Calculated properties

Crystal	Symmetry	Functional	Result
AgGa5Te8	C2	r2SCAN+rVV10	elastic constant (C46) -0.1 GPa
orthorhombic Tl₂Ag₂F₇	Cmmm	DFT-r2SCAN	daylight through a 10 nm film 83 %; width of hyperbolic range 0.79 eV; mean interband ε2 from 800 to 2500 nm 0.34